At the DFT-r2SCAN level, a (100)-oriented surface of orthorhombic iron monoboride (FeB) [Cmcm] (7.1 Å film) shows a density of states N(E) averaged over approximately E_F ± 0.2 eV of 0.470 states/eV per atom, a DOS spin polarization near E_F of -39.71 % and a largest local spin magnetic moment μ_spin of 2.374 Bohr magnetons.